DFT results

crystal & symmetry & case & theory & remark & result \\
\hline
gaseous CF3CH=CHCF3 & - & name: (E)-1,1,1,4,4,4-hexafluoro-2-butene & CCSD(T)//ωB97X-D3(BJ) & - & vertical ionization energy 12.20 eV; adiabatic ionization energy 11.68 eV; adiabatic electron affinity 0.34 eV \\
pristine Ru(0001) & - & surface Ru atom (bonded to H and 9 Ru; level with the adsorbate-free surface's top heavy atom; one of 2 alike) beside reacted SiH2(NHtBu)2 (split into C8H21N2Si (on Ru) and H (on Ru)), θ = 0.63 nm⁻² & RPBE ΔSCF on r²SCAN+rVV10 geometries & its lab check passed, but had no case like this; other products may be lower & core-level Ru 3d5/2 binding energy (from the Fermi level, calibrated to one measured line) 279.67 eV; core-level Ru 3d5/2 binding-energy shift (relative to the substrate's own line) -0.33 eV \\
diamond cubic Si & Fd-3m & Pt on Si's site next to interstitial O, charge +1, spin 1/2, about Cs symmetry, nucleus: Si with 4 Si at 2.35 to 2.37 Å, 6.03 Å from the atom with the most spin, mean of 2 alike & PBEsol on HSE06 geometries & probably depends on the cell's size & net spin on the atom (in its Voronoi cell) 0.018 electrons \\
non-crystalline In-Ga oxide of metal composition In:Ga = 1:2 & - & Ga atom (bonded to 5 O at 1.86 to 2.02 Å), pristine, quenched model 1 & HSE06 on r²SCAN geometries & such values missed their lab check; a learned potential made the glass & quadrupole coupling C_Q of ⁷¹Ga 15.5 MHz \\
beta-trisilicon tetranitride & - & manganese-on-silicon substitution, charge state -2, total spin 5/2, point group approx. Cs & DD-PBE0 on HSE06 geometries & - & net spin on all the Mn atoms 4.47 electrons; net spin on all the N atoms 0.40 electrons; net spin on all the Si atoms 0.14 electrons \\
gas-phase reaction InBr3(PH3) → InBr3 + PH3 & - & - & CCSD(T)//PBE0-D3(BJ) & - & bond dissociation enthalpy at 298 K 60.4 kJ/mol \\
the reaction SiH3OC(CH3)(CHC(CH3)(O))* → acac* + SiH3* on Co/Si-terminated CoSi2(110) & - & acac: acetylacetonate & optB88-vdW//rev-vdW-DF2 & the same calculation in rev-vdW-DF2 missed its lab check; a lower, chelated state may have been missed; it probably has a faster way to split & activation barrier from the adsorbed reactant 0.97 eV \\
amorphous 3:1:1 indium-gallium-zinc oxide & - & In atom (bonded to 6 O; to 5 O without the defect; 3.67 Å from the defect) at interstitial H (charge -1; as H on metal; nearest metals In at 1.8 Å, Ga at 1.9 Å, In at 2.8 Å, In at 3.0 Å and In at 3.2 Å) & LAK on r²SCAN geometries & such values missed their lab check, which had only other elements; a learned potential made the glass; usually not the lowest form at this charge & quadrupole coupling C_Q of ¹¹⁵In -215 MHz \\
4H-carborundum & - & carbon self-interstitial, 4H polytype, charge -1, spin 1/2, about Cs symmetry, nucleus: C with 4 Si at 1.82 to 1.92 Å, 3.7 Å from the atom with the most spin, mean of 2 alike & r²SCAN on HSE06 geometries & - & net spin on the atom (in its Voronoi cell) 0.018 electrons \\
Hf(HN(CH3)2)Cp(NH) adsorbed on Hf/N-terminated HfN(100) & - & - & r²SCAN+rVV10//rev-vdW-DF2 & the same calculation in rev-vdW-DF2 missed its lab check; the program warned about an electronic state & formation energy (against Hf(s), CH4(g), NH3(g) and H2(g)) 4.88 eV \\
gas-phase reaction [FeBr2]2 → 2 FeBr2 & - & - & a collision-limit estimate on ωB97M(2)//PBE0-D3(BJ) & not checked against measurements; a ground state's spin is unsure & log10 of an upper bound on the high-pressure rate constant in s⁻¹ (200 °C) 1.4; log10 of an upper bound on the high-pressure rate constant in s⁻¹ (300 °C) 4.4; log10 of an upper bound on the high-pressure rate constant in s⁻¹ (400 °C) 6.5 \\
short-circuited TiN(111)/Pca2_1-Hf₀.₅Zr₀.₅O₂(001)/TiN(111) heterostructure with each electrode terminated by its Ti plane & - & 8 cation planes thick, ordered alloy, at -2% biaxial strain, rock-salt TiN strained to fit the film, abrupt single-domain model, polarization counted from cubic fluorite & TASK on r²SCAN+rVV10 geometries & not checked against measurements & out-of-plane electric field in the film (negative if it opposes the polarization) -3.1 MV/cm \\
tetragonal strontium titanium trioxide & #140 & copper-on-titanium substitution, charge -2, spin 1/2, about C1 symmetry, nucleus: Ti with 6 O at 1.86 to 2.06 Å, 3.84 Å from the atom with the most spin, mean of 2 alike & PBEsol on HSE06 geometries & some of the distortion may be the host's own & net spin on the atom (in its Voronoi cell) 0.016 electrons \\
pristine Cu(111) & - & ordered monolayer of the phosphonic acid C6H7O3P (R-PO(OH)2 → RPO3* + H2, R = phenyl) & BEEF-vdW on rev-vdW-DF2 geometries & not checked against measurements; a small difference, which magnifies errors; at one density or more, includes a rearrangement of the surface; at one density or more, without spin, though the layer may be magnetic & reaction energy per added molecule (on going from 4.55 to 5.21 per nm², negative if favourable) 8.4 eV \\
transfer of one hydrogen atom from adsorbed Mo(NH₃)(CO) to the Mo/N-terminated β-Mo₂N(001) surface to leave adsorbed Mo(NH₂)(CO) & - & - & harmonic transition-state theory on r²SCAN+rVV10//rev-vdW-DF2 & the same calculation in rev-vdW-DF2 missed its lab check on barriers & log10 of the forward rate constant in s⁻¹ (200 °C) 2.3; log10 of the forward rate constant in s⁻¹ (300 °C) 3.9; log10 of the forward rate constant in s⁻¹ (400 °C) 5.1; log10 of the backward rate constant in s⁻¹ (300 °C, per site at unit coverages) -3.9 \\
extra O atom at an interstitial site near the amorphous Al₂O₃/amorphous InGaZn₄O₇ interface & - & 2.3 Å from interface 2 in a-Al₂O₃, bonded to 3 Al for q = 0 and to 3 Al for q = -2 & HISS & one site in one model; shallow levels aren't counted; the defect moves or rebonds away from this site & stable charge with the Fermi level at the VBM of amorphous InGaZn4O7 0.00 e; stable charge with the Fermi level at the CBM of amorphous InGaZn4O7 -2 e \\